DFT results

- tetragonal lanthanum vanadate [I41/a]: AM05 E_f -3.15 eV atom⁻¹
- C6H2F4 [P21/c], at 4 GPa: PET-OMat-S+D3(BJ) (machine-learned potential) (remark: without LO-TO splitting) highest-frequency Γ mode without LO–TO splitting 3256 cm^-1
- hexagonal Au1 P1 Sr1 [P63/mmc]: CAM-B3LYP calculated electronic band gap 2.30 eV
- triclinic S1 Se3 Ti2 [P-1]: r2SCAN+D3(BJ) density ρ 4.622 g/cm3, average nearest-neighbor distance ⟨d_NN⟩ 2.470 Å, lattice constant a 6.522 Å, unit-cell parameter b 6.994 Å, c 6.995 Å, average distance from the Ti site to its 6 nearest neighbors 2.515 Å